Ga2B3N4As [R3m] (+2.4% biaxial strain in the (0001) plane, other dimensions held) was studied in r2SCAN, where its electronic density of states near the Fermi level (within about 0.2 eV) equals 0.117 states/eV per atom. CoCuC2 [Amm2] (at a pressure of 3 GPa) was studied in PBE (remark: doubtful: the run may have ended in a false, metastable or unconverged electronic or spin state), where its electronic density of states near the Fermi level (within about 0.2 eV) equals 0.580 states/eV per atom and its average Fermi velocity equals 2.892 10⁵ m/s. CuScSbCl [R3m] was studied in PBE+D3(BJ) (remark: doubtful), where its electronic density of states near the Fermi level (within about 0.2 eV) equals 0.355 states/eV per atom. Within revPBE, Co3Pd3In2Sn2 [Pmm2] is found to have an electronic density of states near the Fermi level (within about 0.2 eV) of 0.866 states/eV per atom, a spin polarization near the Fermi level of -36.91 % and a largest atomic spin magnetic moment of 1.262 μB. Within PBEsol, FeNi3B2 [Fmm2] ((100)-plane biaxial strain: +0.75%) is found to have an electronic density of states near the Fermi level (within about 0.2 eV) of 0.800 states/eV per atom, a spin polarization near the Fermi level of -30.62 % and a largest atomic spin magnetic moment of 2.042 μB. InAl2Sb3 [P3m1] was studied in LDA (remark: doubtful), where its electronic density of states near the Fermi level (within about 0.2 eV) equals 0.490 states/eV per atom. Within r2SCAN, WAl [P4/mmm] (on the lattice of TiAl) is found to have an electronic density of states near the Fermi level (within about 0.2 eV) of 0.708 states/eV per atom, an average Fermi velocity of 6.307 10⁵ m/s, a C11 of 322.6 GPa, a C12 of 45.57 GPa, a C13 of 140.3 GPa and a C33 of 207.6 GPa. NiAsSe3 [C2/m] ((001)-plane biaxial strain: -3.6%) was studied in rev-vdW-DF2, where its electronic density of states near the Fermi level (within about 0.2 eV) equals 0.614 states/eV per atom, its strain energy equals 13.70 meV/atom and its average in-plane stress (σ_xx + σ_yy)/2 (tensile > 0) equals -3.213 GPa. ordered Ta0.5Nb0.5W [Pmmm] was studied in r2SCAN, where its electronic density of states near the Fermi level (within about 0.2 eV) equals 0.743 states/eV per atom and its average Fermi velocity equals 6.246 10⁵ m/s. Within r2SCAN+rVV10, CrVS4 [P-6m2] is found to have an electronic density of states near the Fermi level (within about 0.2 eV) of 0.144 states/eV per atom, a spin polarization near the Fermi level of -41.13 % and a largest atomic spin magnetic moment of 0.925 μB. Within r2SCAN, ScGaO3 [Pm-3m] is found to have an electronic density of states near the Fermi level (within about 0.2 eV) of 0.815 states/eV per atom. Within r2SCAN+SOC, NiAs-type SnCu [P6_3/mmc] (uniaxial [0001] strain of -4.5%, laterally clamped) is found to have an electronic density of states near the Fermi level (within about 0.2 eV) of 0.295 states/eV per atom, an average Fermi velocity of 12.08 10⁵ m/s and an axial stress under uniaxial loading (tensile positive) of -9.440 GPa. Within PBEsol, hcp La [P63/mmc] is found to have an electronic density of states near the Fermi level (within about 0.2 eV) of 1.833 states/eV per atom and an average Fermi velocity of 3.779 10⁵ m/s. Within revPBE, Pd2Ge [P6_3/mmc] (at a pressure of 12 GPa) is found to have an electronic density of states near the Fermi level (within about 0.2 eV) of 0.480 states/eV per atom. rock-salt ErAs was studied in MS2, where its electronic density of states near the Fermi level (within about 0.2 eV) equals 3.503 states/eV per atom, its average Fermi velocity equals 0.548 10⁵ m/s, its spin polarization near the Fermi level equals -95.89 % and its largest atomic spin magnetic moment equals 2.723 μB. Within r2SCAN, ordered Hf0.2Ti0.8N [I4/m] (uniaxial [001] strain of +3%, laterally clamped) is found to have an electronic density of states near the Fermi level (within about 0.2 eV) of 0.430 states/eV per atom, a strain energy of 14.79 meV/atom and an axial stress under uniaxial loading (tensile positive) of 15.53 GPa. Within PBEsol, Sn2Si2CGe3 [Amm2] (+1.5% uniaxial strain along [010], other dimensions held) is found to have an electronic density of states near the Fermi level (within about 0.2 eV) of 0.193 states/eV per atom, a strain energy of 1.450 meV/atom and an axial stress under uniaxial loading (tensile positive) of 1.647 GPa. Within PBE, AuZnP3 [C2/m] (-3% uniaxial strain along [100]) is found to have an electronic density of states near the Fermi level (within about 0.2 eV) of 0.254 states/eV per atom. Within LDA, rock-salt HfN is found to have an electronic density of states near the Fermi level (within about 0.2 eV) of 0.296 states/eV per atom, an average Fermi velocity of 11.13 10⁵ m/s, a shear modulus (VRH average) of 178.3 GPa, an E_Hill of 447.3 GPa, a C11 of 680.3 GPa and a C12 of 114.7 GPa. In experiments on it, the shear modulus is 174 GPa (rock salt), the Young's modulus is 420 GPa (ceramic, 298 K, 5% porosity), the C11 is 679 GPa (rock salt) and the C12 is 119 GPa (rock salt). Within r2SCAN, B2 NiMn [Pm-3m] is found to have an electronic density of states near the Fermi level (within about 0.2 eV) of 0.521 states/eV per atom, a spin polarization near the Fermi level of -42.78 % and a largest atomic spin magnetic moment of 3.807 μB. HfWN2 [P-3m1] was studied in PBEsol, where its electronic density of states near the Fermi level (within about 0.2 eV) equals 0.217 states/eV per atom and its average Fermi velocity equals 4.246 10⁵ m/s. Within r2SCAN, Pb2HfNbO6 [Fm-3m] is found to have an electronic density of states near the Fermi level (within about 0.2 eV) of 0.430 states/eV per atom. Within PBE, B2 ScRu [Pm-3m] is found to have an electronic density of states near the Fermi level (within about 0.2 eV) of 0.968 states/eV per atom and an average Fermi velocity of 4.952 10⁵ m/s. Within rev-vdW-DF2, MoVS4 [P-6m2] is found to have an electronic density of states near the Fermi level (within about 0.2 eV) of 0.336 states/eV per atom, a spin polarization near the Fermi level of -36.43 % and a largest atomic spin magnetic moment of 0.673 μB.